DFT results

At the PBEsol ΔSCF on r²SCAN+rVV10 geometries level, a C atom (in C6H7; bonded to 3 H and C) of reacted Pt(MeCp)Me3 (split into C3H9Pt (on Al) and C6H7 (on Al)) on bare Al(111) (coverage 0.91 per nm²) (remark: its lab check passed, but had no case like this; other products may be lower; the hole is probably overscreened in this small cell; a charge-transfer final state, so the main line may lie higher) shows a C 1s binding energy (referenced to the Fermi level, calibrated to one measured line) of 285.52 eV. At the HSE06 ΔSCF on r²SCAN+rVV10 geometries level, a C atom (bonded to H, 2 C and Ru; C-C 1.42 to 1.44 Å, C-Ru 2.20 Å; one of 4 alike) of intact adsorbed Ru(EtCp)2 on bare Ge(100), with buckled dimers (p(2×2)) (coverage 0.78 per nm²) (remark: its lab check passed, but had no case like this; partly dissociated, with a bond stretched by over 18%) shows a C 1s BE (vs. E<sub>vac</sub> of the adsorbate-free surface, one-point calibration to experiment) of 289.98 eV. At the r²SCAN ΔSCF on r²SCAN+rVV10 geometries level, a C atom (bonded to 2 H, N and C; C-N 1.49 Å, C-C 1.52 Å; one of 2 alike) of intact adsorbed SiH2(NEt2)2 on Ru(0001) with one hcp-bound O atom per four top-layer Ru atoms (2×2 periodicity) (0.57 nm⁻² coverage) (remark: its lab check passed, but had no case like this; partly dissociated, with a bond stretched by over 18%; at best metastable, as a reacted form is lower; a bond of the surface opens) shows a C 1s binding energy (referenced to the Fermi level, calibrated to one measured line) of 285.80 eV. At the r²SCAN ΔSCF on r²SCAN+rVV10 geometries level, a C atom (in C3H9Si; bonded to 3 H and Si; one of 3 alike) of reacted SiMe3F (split into C3H9Si (on O) and F (on Hf)) on OH-terminated m-HfO<sub>2</sub>(-111) (terminal OH: 2.3 nm⁻², bridging OH: 2.3 nm⁻²) (0.76 nm⁻² coverage) (remark: its lab check passed, but had no case like this; other products may be lower) shows a C 1s BE (vs. E<sub>vac</sub> of the adsorbate-free surface, one-point calibration to experiment) of 289.80 eV. At the PBEsol ΔSCF on r²SCAN+rVV10 geometries level, a C atom (in C4H10O2Sb; bonded to 2 H, O and C; one of 2 alike) of the adsorbed product of the step O-H* + Sb(OEt)3 → O-Sb(OEt)2* + EtOH on hydroxylated α-Al<sub>2</sub>O<sub>3</sub>(0001) slab carrying 15.3 bridging OH groups per square nanometer of surface (0.73 nm⁻² coverage) (remark: its lab check passed, but had no case like this; the product may have lower forms; less sure, as electrons probably drifted into a level that the hole pulls down) shows a C 1s BE (vs. E<sub>vac</sub> of the adsorbate-free surface, one-point calibration to experiment) of 290.39 eV. At the PBEsol ΔSCF on r²SCAN+rVV10 geometries level, a C atom (in C12H29N3Ta; bonded to 3 H and C; one of 7 alike) of the adsorbed product of the step O-H* + Ta(NtBu)(NEt2)3 → O-Ta(NtBu)(NEt2)2* + HNEt2 on amorphous Ta2O5 with 4.7 OH per nm² (coverage 0.79 per nm²) (remark: its lab check passed, but had no case like this; one small patch, and a learned potential made the glass; the surface is metastable, as it has a lower form; the product may have lower forms) shows a C 1s BE (vs. E<sub>vac</sub> of the adsorbate-free surface, one-point calibration to experiment) of 288.76 eV. At the r²SCAN ΔSCF on r²SCAN+rVV10 geometries level, a C atom (in C2H5Zn; bonded to 2 H, C and Zn) of the adsorbed product of the step O-H* + ZnEt2 → O-ZnEt* + C2H6 on GaN(0001) with H<sub>2</sub>O adsorbed on a quarter of the first-layer Ga atoms and OH on all the others (0.95 nm⁻² coverage) (remark: its lab check passed, but had no case like this; the slab has an unscreened polarization field; the surface is metastable, as it has a lower form; the slab's own field lowers the top's lines by roughly 0.2 eV against the substrate's; the product may have lower forms) shows a C 1s BE (vs. E<sub>vac</sub> of the adsorbate-free surface, one-point calibration to experiment) of 287.99 eV. At the r²SCAN ΔSCF on r²SCAN+rVV10 geometries level, a C atom (bonded to H and 2 C, and to Si of the surface) of intact adsorbed hexafluoroacetylacetone (enol) on adsorbate-free β-Si<sub>3</sub>N<sub>4</sub>(0001) (0.67 nm⁻² coverage) (remark: its lab check passed, but had no case like this; the surface is metastable, as it has a lower form; at best metastable, as a reacted form is lower) shows a C 1s BE (vs. E<sub>vac</sub> of the adsorbate-free surface, one-point calibration to experiment) of 290.78 eV. According to r²SCAN ΔSCF on r²SCAN+rVV10 geometries, a C atom (bonded to 3 H and N; one of 6 alike) of intact adsorbed HfCp(NMe2)3 on clean Cu(100) (0.99 nm⁻² coverage) (remark: its lab check passed, but had no case like this) has a C 1s binding energy (referenced to the Fermi level, calibrated to one measured line) of 285.80 eV. According to HSE06 ΔSCF on r²SCAN+rVV10 geometries, a C atom (bonded to O and Mo; one of 4 alike) of intact adsorbed Mo(CO)6 on clean Cu<sub>2</sub>O(111) (0.81 nm⁻² coverage) (remark: its lab check passed, but had no case like this; another termination may be more stable; the surface is metastable, as it has a lower form; partly dissociated, with a bond stretched by over 18%; includes a rearrangement of the slab; a bond of the surface opens; less sure, as electrons probably drifted into a level that the hole pulls down) has a C 1s BE (vs. E<sub>vac</sub> of the adsorbate-free surface, one-point calibration to experiment) of 292.54 eV. At the PBEsol ΔSCF on r²SCAN+rVV10 geometries level, a C atom (bonded to 3 H and C) of intact adsorbed EtOH on hydroxylated anatase TiO<sub>2</sub>(001) surface (4.7 terminal OH/nm²) (0.78 nm⁻² coverage) (remark: the real surface's full reconstruction is left out) shows a C 1s BE (vs. E<sub>vac</sub> of the adsorbate-free surface, one-point calibration to experiment) of 290.43 eV. At the PBEsol ΔSCF on r²SCAN+rVV10 geometries level, a C atom (in a molecule with no bond to the surface; bonded to 3 H and O; one of 3 alike) of intact adsorbed Si(nPr)(OMe)3 on α-cristobalite SiO<sub>2</sub>(101) with OSiMe3 and OH coverages of 2.4 and 2.4 nm⁻² (0.61 nm⁻² coverage) (remark: its lab check passed, but had no case like this; one of several forms of this termination) shows a C 1s BE (vs. E<sub>vac</sub> of the adsorbate-free surface, one-point calibration to experiment) of 291.11 eV. According to PBEsol ΔSCF on r²SCAN+rVV10 geometries, a C atom (in C6H17HfN2O; bonded to 2 H, N and C; one of 2 alike) of the adsorbed product of the step O-Hf(NEtMe)3* + H2O → O-Hf(NEtMe)2(OH)* + HNEtMe (earlier: Hf(NEtMe)4 binds at O-H and loses NEtMe as HNEtMe) on hydroxylated monoclinic ZrO2(001), with 7.5 bridging OH per nm² (coverage 0.93 per nm²) (remark: its lab check passed, but had no case like this; the product may have lower forms) has a C 1s BE (vs. E<sub>vac</sub> of the adsorbate-free surface, one-point calibration to experiment) of 290.21 eV. At the PBEsol ΔSCF on r²SCAN+rVV10 geometries level, a C atom (in C2H6In; bonded to 3 H and In; C-In 2.17 Å) of the adsorbed product of the step InMe3 → InMe2* + Me* on bare InP(110) (coverage 0.68 per nm²) (remark: its lab check passed, but had no case like this; the product may have lower forms) shows a C 1s BE (vs. E<sub>vac</sub> of the adsorbate-free surface, one-point calibration to experiment) of 288.81 eV. According to PBEsol ΔSCF on r²SCAN+rVV10 geometries, a C atom (in C9H17N2Zr; bonded to H, 2 C and Zr; one of 5 alike) of the adsorbed product of the step ZrCp(NMe2)3 → Zr(C5H5)(NMe2)2* + NMe2* on clean TiN(100) (0.86 nm⁻² coverage) (remark: its lab check passed, but had no case like this; the program warned about the relaxation's electronic state; the product may have lower forms) has a C 1s binding energy (referenced to the Fermi level, calibrated to one measured line) of 285.22 eV. According to r²SCAN ΔSCF on r²SCAN+rVV10 geometries, a C atom (bonded to 3 H and N; one of 3 alike) of intact adsorbed AlH3(NMe3) on clean Rh(111) (1.01 nm⁻² coverage) (remark: its lab check passed, but had no case like this; partly dissociated, with a bond stretched by over 18%; the hole is probably overscreened in this small cell; a charge-transfer final state, so the main line may lie higher) has a C 1s binding energy (referenced to the Fermi level, calibrated to one measured line) of 287.61 eV. At the RPBE ΔSCF on r²SCAN+rVV10 geometries level, a C atom (bonded to 3 C, and to Pd of the surface) of intact adsorbed Ru(EtCp)2 on clean Pd(111) (0.95 nm⁻² coverage) (remark: its lab check passed, but had no case like this; partly dissociated, with a bond stretched by over 18%) shows a C 1s binding energy (referenced to the Fermi level, calibrated to one measured line) of 284.03 eV. According to PBEsol ΔSCF on r²SCAN+rVV10 geometries, a C atom (in C4H12GaN2; bonded to 3 H and N; C-N 1.44 Å; one of 2 alike) of the adsorbed product of the step O-H* + Ga(NMe2)3 → O-Ga(NMe2)2* + HNMe2 on hydroxylated wurtzite ZnO(0001) surface with 5.6 OH per nm² in bridge sites (0.92 nm⁻² coverage) (remark: its lab check passed, but had no case like this; the slab has an unscreened polarization field; the slab's own field lowers the top's lines by roughly 0.2 eV against the substrate's; the product may have lower forms) has a C 1s BE (vs. E<sub>vac</sub> of the adsorbate-free surface, one-point calibration to experiment) of 288.54 eV. According to r²SCAN ΔSCF on r²SCAN+rVV10 geometries, a C atom (in a molecule with no bond to the surface; bonded to H and 2 N) of intact adsorbed imidazole on Si(100)(2×1) with 0.5 ML OH and 0.5 ML H paired on each dimer, with OH confined to one side of the row (0.85 nm⁻² coverage) (remark: the surface is metastable, as it has a lower form) has a C 1s BE (vs. E<sub>vac</sub> of the adsorbate-free surface, one-point calibration to experiment) of 291.49 eV. According to r²SCAN ΔSCF on r²SCAN+rVV10 geometries, a C atom (bonded to 3 H and N; one of 8 alike) of intact adsorbed Hf(NMe2)4 on AlN(10-10) surface with every topmost Al capped by one NH<sub>2</sub> and every topmost N by one H (1.08 nm⁻² coverage) (remark: its lab check passed, but had no case like this) has a C 1s BE (vs. E<sub>vac</sub> of the adsorbate-free surface, one-point calibration to experiment) of 289.49 eV. According to r²SCAN ΔSCF on r²SCAN+rVV10 geometries, a C atom (bonded to 3 H and C) of intact adsorbed EtSH on adsorbate-free hexagonal La<sub>2</sub>O<sub>3</sub>(0001) (0.83 nm⁻² coverage) (remark: its lab check passed, but had no case like this; at best metastable, as a reacted form is lower; a little less sure, as it converged slowly) has a C 1s BE (vs. E<sub>vac</sub> of the adsorbate-free surface, one-point calibration to experiment) of 290.07 eV. According to r²SCAN ΔSCF on r²SCAN+rVV10 geometries, a C atom (in CH3Al; bonded to 3 H and Al) of the adsorbed product of the step AlMe2* → AlMe* + Me* (earlier: AlMe3 monomer dissociates at its bond to Me) on clean Ta(110) (0.81 nm⁻² coverage) (remark: its lab check passed, but had no case like this; the product may have lower forms; a charge-transfer final state, so the main line may lie higher) has a C 1s binding energy (referenced to the Fermi level, calibrated to one measured line) of 283.42 eV. According to RPBE ΔSCF on r²SCAN+rVV10 geometries, a C atom (bonded to H, 2 C and Mo; one of 4 alike) of intact adsorbed Mo(C6H6)2 on bare Mo(110) (coverage 0.89 per nm²) (remark: its lab check passed, but had no case like this; partly dissociated, with a bond stretched by over 18%) has a C 1s binding energy (referenced to the Fermi level, calibrated to one measured line) of 284.02 eV. According to RPBE ΔSCF on r²SCAN+rVV10 geometries, a C atom (in CH3; bonded to 3 H, and to Pt of the surface; one of 2 alike) of reacted AlMe3 (split into CH3Al (on Pt) and 2 × CH3 (on Pt)) on clean Pt(111) (0.94 nm⁻² coverage) (remark: its lab check passed, but had no case like this; other products may be lower) has a C 1s binding energy (referenced to the Fermi level, calibrated to one measured line) of 283.03 eV.